DFT results

[hybrid DFT (HSE06)] Cu2SiTe2S (Cmc2_1, orthorhombic): computed band gap = 1.0 eV
[DFT (r2SCAN)] Co3Mn2Si (P6_3/mmc, hexagonal): computed band gap = 0.0 eV
[r2SCAN+rVV10] Ti3PbO7 (P2_1/m, monoclinic): computed band gap = 2.3 eV
[hybrid DFT (HSE06)] La6Au2C (P21/c): computed band gap = 0.0 eV
[hybrid DFT (HSE06)] Sn24Ge7WTe32 (R3m): computed band gap = 0.0 eV
[GW (G0W0@HSE06)] SnGeTe2 (Pm), start: HSE06: computed band gap = 0.3 eV
[hybrid DFT (HSE06)] Ta6LiO15 (Pmc2_1, orthorhombic): computed band gap = 0.0 eV
[r2SCAN+rVV10] Ga5AgSe8 (Amm2, orthorhombic): computed band gap = 0.7 eV
[hybrid DFT (HSE06)] ZrCu2Se3 (C2/m, monoclinic): computed band gap = 1.0 eV
[DFT (r2SCAN)] Ni4Ti3 (R-3, rhombohedral): computed band gap = 0.0 eV
[hybrid DFT (HSE06)] BaSb2O7B2 (P6_3/m, hexagonal): computed band gap = 3.8 eV
[HSE06+D3] ZrIn16Sc15S48 (P1, triclinic): computed band gap = 0.8 eV